{"formula": "the reaction Ru(Me-amd)2(CO)2* → Ru(CH3NC(CH3)NCH2)(Me-amd)(CO)2* + H* on Ru(0001) precovered with 5.0 O per nm²", "case": "1.59 nm² cell, Me-amd: N,N'-dimethylacetamidinate", "xc": "harmonic transition-state theory on RPBE//rev-vdW-DF2", "remark": "may be too fast, as any rise to the separated fragments isn't counted", "log10 of the reaction probability per collision from the gas (300 °C, if the layer doesn't block it)": -20.1}
{"formula": "the reaction MoH2Cp2* → MoHCp2* + H* on Mo(110)", "xc": "harmonic transition-state theory on RPBE//rev-vdW-DF2", "remark": "it probably has a faster way to split", "log10 of the reaction probability per collision from the gas (300 °C)": 0.0}
{"formula": "CH₃CH₂OH* → CH₃CH₂O* + H* on EtCp-precovered Rh(111) (1.9 EtCp/nm²)", "case": "1.57 nm² cell", "xc": "harmonic transition-state theory on r2SCAN+rVV10//rev-vdW-DF2", "remark": "the same calculation in rev-vdW-DF2 missed its lab check on clean surfaces' barriers; any barrier to entering the layer is left out; the slab's lower magnetic state isn't used", "log10 of the reaction probability per collision from the gas (300 °C, if the layer doesn't block it)": -2.0}
{"formula": "N₂O* → NO* + N* on acac-precovered Ir(111) (3.1 acac/nm²)", "case": "1.61 nm² cell, acac: acetylacetonate", "xc": "harmonic transition-state theory on r2SCAN+rVV10//rev-vdW-DF2", "remark": "the same calculation in rev-vdW-DF2 missed its lab check on clean surfaces' barriers; the layer has a lower arrangement that the search missed; the barrier may be far too high, as the path may not begin at the reactant's lowest pose; the search may have missed a lower arrangement of the layer", "log10 of the reaction probability per collision from the gas (300 °C, if the layer doesn't block it)": -2.9}